Simulation summary

| Formula | Symmetry | System | Functional | Remark | Result |
|---|---|---|---|---|---|
| TiMo$_{3}$S$_{8}$ | P$\bar{6}$m2 | - | rev-vdW-DF2 | - | lattice constant a 3.201 Å; lattice constant c 24.42 Å |
| gamma-MoC | P$\bar{6}$m2 | - | LDA | - | density of states within about 0.2 eV of the Fermi level 0.213 states/eV per atom; mean Fermi velocity 5.610 10⁵ m/s |
| MgInAl$_{2}$Si$_{2}$ | Pmn2$_{1}$ | substitutional tin on the silicon site (next to 4 Al, 2 In and 3 Mg), 1 out of 8 | BLYP | - | density of states within about 0.4 eV of the Fermi level 0.339 states/eV per atom |
| Sc$_{4}$PdPtCd$_{2}$Zn$_{4}$ | Cm | - | PET-OMAD-S (machine-learned potential) | - | bulk modulus 103 GPa |
| Ni$_{2}$PtFe$_{3}$ | C2/m | - | EAM (force field) | - | volume 11.3 Å³/atom |
| ScGaO$_{3}$ | C2/m | - | PBEsol | - | mean electron mass 0.42 m_e |
| TiPtNiAl$_{3}$ | Amm2 | (0 1 0) facet, 5.8 Å thick film | r2SCAN | doubtful: it includes the strain energy of another functional's geometry | surface energy 1.80 J/m2 |
| HfZrS$_{2}$Se$_{2}$ | Pm | neutral hydrogen interstitial, 24-atom simulation cell, with respect to the elemental phases | r2SCAN+D3(BJ) | - | defect formation energy 0.89 eV |